Compound, Case, Functional, Remark, Result
isolated slab with 6 metal-atom layers built from bulk ferroelectric Pca21 ZrO2 in the (001) orientation, "polar c axis, -3% in-plane biaxial strain, 1 OH⁻ on the P+ face and 1 H⁺ on the P− face per 25 Å²", r2SCAN+rVV10, not checked against measurements; sensitive to the arrangement of H; the k-mesh can miss a band edge, electron affinity of the P+ face measured from the bulk E_C 2.30 eV; electron affinity of the P− face measured from the bulk E_C 3.04 eV
a free-standing (111) film of 3 cation layers cut from monoclinic (P21/c) Hf0.5Zr0.5O2, "Hf and Zr in alternate planes, with 4 × (O replaced by 2 F) on each face per 49 Å² cell", r2SCAN+rVV10, not checked against measurements; the k-mesh can miss a band edge, "electron affinity (EA) based on the bulk conduction band edge, averaged over the top and bottom surfaces 5.67 eV"
isolated slab with 12 metal-atom layers built from bulk ferroelectric Pca21 HfO2 in the (011) orientation, "polar c axis, 1 O²⁻ moved from the negative face to the positive face per 1×2 surface supercell of 74 Å²", one-shot HSE06 on r2SCAN+rVV10 orbitals and geometries, not checked against measurements; the k-mesh can miss a band edge, electron affinity of the P+ face measured from the bulk E_C 0.93 eV; electron affinity of the P− face measured from the bulk E_C 0.95 eV
freestanding anatase (I41/amd) TiO2 (100) slab with 12 cation layers, uncovered surfaces, one-shot HSE06 on r2SCAN+rVV10 orbitals and geometries, not checked against measurements; one-shot gaps come out too wide in this compound; the k-mesh can miss a band edge, "electron affinity (EA) from the bulk conduction band minimum, higher-vacuum-level face 4.06 eV; E_ea relative to the bulk conduction-band edge (face with the lower vacuum energy) 4.04 eV"